Computed values

## trigonal NiSnBr6 [P-31c, No. 163]
r²SCAN+U+rVV10 results
formation enthalpy: -0.72 eV/atom

## monoclinic C12H8N4S4Zn(100) surface [C2/c, No. 15], top layer S, then CH, from the bulk band edges
r²SCAN+rVV10 results
VBM depth below vacuum: 6.60 eV

## anatase (TiO2), Mg-for-Ti substitution neighboring an Y-for-Ti substitution
HSE06 results
remark: the host may rearrange around Mg_Ti–Y_Ti(0)
acceptor ionization energy (0/-1): 1.34 eV
(0/-1) CTL below the CBM: 2.31 eV

## monoclinic Al3BN4 [Cm, No. 8]
r2SCAN results
formation enthalpy: -1.31 eV/atom

## 57R-SiC(01-12) surface [R3m, No. 160], top layer C (out of Si4C4), then SiC (out of Si3C3), half a layer of Si4C4, half a layer of Si4C4, Si4C4, Si3C3 (out of Si4C4) and Si3C3, from the bulk band edges
HSE06 results
VBM depth below vacuum: 6.28 eV
measured: SiC (cubic, F-43m): ionisation energy = 7 eV (photoemission threshold)

## tetragonal LaRu2GeP(001) surface [I4mm, No. 107], top layer La, then P
r2SCAN results
work function φ: 2.55 eV

## LaB3O6 [C2/c], (10-1) surface, ending in 2 O over B, from the bulk band edges
HSE06 results
VBM depth below vacuum: 7.74 eV

## TiAl3-type VPt3(101) surface, top layer half a layer of Pt, then Pt and Pt
r2SCAN results
work function φ: 5.25 eV